{"formula": "Au2Al3O6", "sg": "P-62m", "case": "(11-20) surface", "xc": "r2SCAN", "surface energy per unit area [J/m²]": 1.04}
{"formula": "Cs1 Rb2 S1 Se3 V1", "sg": "Pnma", "case": "(010) face, slab: large", "xc": "the study of adsorption in HSE06+D4 (starting from r²SCAN+rVV10's structures)", "adsorption energy ΔE_H calculated with HSE06+D4 [eV]": 0.17}
{"formula": "ReIr3", "sg": "P63/mmc", "case": "(10-10) surface", "xc": "r2SCAN", "surface energy per unit area [J/m²]": 2.86}
{"formula": "Ba8 Bi4 Ir1 O20 Rh3", "sg": "P1", "xc": "r²SCAN+rVV10", "E_f [eV atom⁻¹]": -2.00}
{"formula": "Bi9 Ca4 Cd1 O30 Sb1", "sg": "P3", "xc": "r²SCAN+rVV10", "signed distance to the hull of all other phases (positive above) [meV per atom]": 47}
{"formula": "Co1 Ni16 O32 Si7", "sg": "Cm", "xc": "r²SCAN+U", "V/N [Å³ per atom]": 10.2}
{"formula": "Hf1 O48 Sr23 Te7 Th1", "sg": "P-1", "xc": "r²SCANh", "E_f [eV atom⁻¹]": -2.65}
{"formula": "glaserite K3Na(SO4)2", "xc": "r2SCAN", "bulk elastic modulus [GPa]": 38}
{"formula": "As1 Li1 O6 Te1", "sg": "P42nm", "xc": "G₀W₀@r²SCAN", "computed E_g (G0W0) [eV]": 3.35}
{"formula": "B4 H1 N5 Na2", "sg": "Pnma", "xc": "r2SCAN", "shear modulus [GPa]": 37, "elastic modulus [GPa]": 94}
{"formula": "Al4 Be2 O11 Sc2", "sg": "C2/c", "xc": "r2SCAN", "E_f [eV atom⁻¹]": -3.23}
{"formula": "Ge1 Li2 Mg1 Se4", "sg": "Pmn21", "xc": "r²SCAN+rVV10", "shear modulus [GPa]": 15, "elastic modulus [GPa]": 39}